crystal & system & method & remark & result \\
\hline
pristine iridium (111) substrate & Cl atom (in Cl3Hf; bonded to Hf; one of 2 alike) of the adsorbed product of the step HfCl4 → HfCl3* + Cl*, coverage 0.98 per nm² & PBEsol ΔSCF on r2SCAN+rVV10 geometries & its lab check passed, but had no case like this; the product may have lower forms & Cl 2p3/2 BE (vs. E$_{F}$, one-point calibration to experiment) 198.20 eV \\
the second transition state in the aqueous cleavage of the Si-N bond of Si(NH2)3-NHBH2 (a cluster model of SiBN) by OH⁻ & 3 further explicit waters, etchant at 1 mol/L, associative path; at this point: Si-N breaks and H transfer & ωB97M-V/SMD//B3LYP-D4 & - & bond order (Wiberg) of the Si–N linkage to the departing fragment 0.18; IAO partial charge of the central Si 1.75 e; leaving-nitrogen IAO charge -0.94 e \\
cluster of 6 iridium atoms on the (101) face of α-cristobalite SiO$_{2}$ bearing 4.9 silicon-bound CH$_{3}$ groups per square nanometer & lowest form found, unreacted with the surface & rev-vdW-DF2 & the same calculation in r2SCAN+rVV10 missed its lab check; rests on an intact structure that is metastable against reacting with the surface & −E$_{form}$ per atom of the adsorbed cluster, relative to isolated adatoms (positive = stable) 3.99 eV; binding energy of one atom to the rest of the adsorbed cluster, relative to an isolated adatom (positive if bound) 5.30 eV; ΔE per atom relative to bulk metal 3.26 eV; mean adsorption energy per atom relative to free atoms (positive = exothermic) 4.45 eV; energy required to break up into separate 4- and 2-atom clusters on the surface 4.53 eV; energy required to break up into separate 3- and 3-atom clusters on the surface 5.20 eV \\
monoclinic HfO$_{2}$ & N–Sn defect pair (N$_{O}$–Sn$_{Hf}$), charge -1, on the O site with 4 Hf at 2.14 to 2.25 Å, atom: N with 1 Sn at 2.06 Å, 3 Hf at 2.15 to 2.21 Å and 1 O at 2.57 Å, part of the defect & HSE06 ΔSCF on r2SCAN geometries & such values missed their lab check & N 1s BE shift referenced to the nitrogen-on-oxygen defect with charge -1 0.38 eV \\
gas-phase dissociation ZnEtCl → ZnEt + Cl & - & PBE0-D3(BJ)//ωB97X-D3(BJ) & not checked against measurements & bond cleavage energy at 0 K 4.57 eV \\
LaCl3(10-10) & reaction La* + THF(g) → La(THF)* at a top La atom (originally bonded to 8 Cl), 1.96 nm² cell & ωB97M-V//r2SCAN+rVV10 & not checked against measurements & reaction energy for uptake of the ligand -1.36 eV \\
an isolated pair of neutral Ne and Ru atoms & lowest electronic state found, head-on collision, by centre-of-mass energy & scalar-relativistic PBE0 & not checked against measurements & minimum internuclear distance at a collision energy of 1 eV 2.069 Å; minimum internuclear distance at a collision energy of 3 eV 1.770 Å; minimum internuclear distance at a collision energy of 10 eV 1.451 Å; minimum internuclear distance at a collision energy of 30 eV 1.191 Å; minimum internuclear distance at a collision energy of 100 eV 0.914 Å; minimum internuclear distance at a collision energy of 300 eV 0.682 Å \\
the gas-phase dissociation Ti(OtBu) → Ti + OtBu & - & CCSD(T)//ωB97X-D3(BJ) & not checked against measurements; a ground state's spin is unsure; spin-contaminated & bond cleavage energy at 0 K 4.23 eV \\